Computed values

orthorhombic BaPd₂Sn [Pmmn] / r2SCAN / specific surface energy of the easiest face in its most favourable termination: 0.47 J/m2 / electron work function for the energetically most favorable surface orientation and termination: 1.84 eV
monoclinic La₆AsS₅ [C2/m] / r2SCAN / specific surface energy of the easiest face in its most favourable termination: 0.66 J/m2 / electron work function for the energetically most favorable surface orientation and termination: 2.15 eV
orthorhombic Ba₂HfNbC₂ON [Pmma] / r2SCAN / specific surface energy of the easiest face in its most favourable termination: 0.51 J/m2
rhombohedral LaHfN₂ [R-3m] / r2SCAN / specific surface energy of the easiest face in its most favourable termination: 1.10 J/m2 / electron work function for the energetically most favorable surface orientation and termination: 1.71 eV
hexagonal CsNb₁₆V₉Cr₁₂Si₆Bi₂ [P-6m2] / r2SCAN / specific surface energy of the easiest face in its most favourable termination: 0.12 J/m2 / electron work function for the energetically most favorable surface orientation and termination: 1.76 eV
hexagonal BaNb₃O₆ [P6₃/mcm] / r2SCAN / specific surface energy of the easiest face in its most favourable termination: 0.96 J/m2
tetragonal TaGaAl₂ [I4/mmm] / r2SCAN / specific surface energy of the easiest face in its most favourable termination: 1.55 J/m2
LaAc2GaN3 [P21] / r2SCAN / specific surface energy of the easiest face in its most favourable termination: 0.59 J/m2 / electron work function for the energetically most favorable surface orientation and termination: 1.35 eV
hexagonal KY₂ThSb₂Te₂ [P6₃/mmc] / r²SCAN+rVV10 / specific surface energy of the easiest face in its most favourable termination: 0.52 J/m2 / electron work function for the energetically most favorable surface orientation and termination: 1.19 eV
orthorhombic Mn₇Si₂B₆ [Cmmm] / r2SCAN / specific surface energy of the easiest face in its most favourable termination: 2.14 J/m2 / electron work function for the energetically most favorable surface orientation and termination: 4.77 eV
Ti3TaSiB7 [Cmcm], element: Si / r2SCAN / specific surface energy of the easiest face in its most favourable termination: 1.71 J/m2 / electron work function for the energetically most favorable surface orientation and termination: 4.57 eV / Si fraction of the lowest-energy surface in top view: 40 %
orthorhombic Ca₈Y₄Cu₃O₆N₆ [Immm] / r2SCAN / specific surface energy of the easiest face in its most favourable termination: 0.77 J/m2
Rb2Zr9Ru12Al5Sb2 [P-4m2] / r2SCAN / specific surface energy of the easiest face in its most favourable termination: 0.07 J/m2 / electron work function for the energetically most favorable surface orientation and termination: 1.47 eV
orthorhombic Mn₄AlB₅ [Cmcm], element: Al / r2SCAN / specific surface energy of the easiest face in its most favourable termination: 1.53 J/m2 / electron work function for the energetically most favorable surface orientation and termination: 3.90 eV / Al fraction of the lowest-energy surface in top view: 88 %
ZrTi3C2 [P-3m1] / r2SCAN / specific surface energy of the easiest face in its most favourable termination: 1.47 J/m2 / electron work function for the energetically most favorable surface orientation and termination: 3.73 eV
rhombohedral CsLa₄As₂Te₃ [R-3m] / r2SCAN / specific surface energy of the easiest face in its most favourable termination: 0.36 J/m2
tetragonal Nb₁₁Pd [P4/mmm], element: Pd / r2SCAN / specific surface energy of the easiest face in its most favourable termination: 1.82 J/m2 / electron work function for the energetically most favorable surface orientation and termination: 4.22 eV / Pd fraction of the lowest-energy surface in top view: 96 %
tetragonal CrNbN [P4/nmm] / r2SCAN / specific surface energy of the easiest face in its most favourable termination: 1.18 J/m2 / electron work function for the energetically most favorable surface orientation and termination: 2.67 eV
W9FeAl [Cmmm], element: Al / r2SCAN / specific surface energy of the easiest face in its most favourable termination: 1.77 J/m2 / electron work function for the energetically most favorable surface orientation and termination: 4.62 eV / Al fraction of the lowest-energy surface in top view: 63 %
trigonal La₂WO₆ [P-3] / r2SCAN / specific surface energy of the easiest face in its most favourable termination: 0.73 J/m2
monoclinic BaSc₈As₄Se₆ [P2/m] / PBEsol / specific surface energy of the easiest face in its most favourable termination: 0.47 J/m2 / electron work function for the energetically most favorable surface orientation and termination: 1.19 eV
tetragonal BaSc₄Ti₂₂Tc₂₄ [P4/mmm] / r2SCAN / specific surface energy of the easiest face in its most favourable termination: 0.36 J/m2 / electron work function for the energetically most favorable surface orientation and termination: 2.48 eV
La2AsF2 [P-3m1] / r2SCAN / specific surface energy of the easiest face in its most favourable termination: 0.54 J/m2 / electron work function for the energetically most favorable surface orientation and termination: 1.77 eV
orthorhombic CaY₁₄HfON₁₅ [Pmma] / r²SCAN+rVV10 / specific surface energy of the easiest face in its most favourable termination: 0.92 J/m2 / electron work function for the energetically most favorable surface orientation and termination: 1.26 eV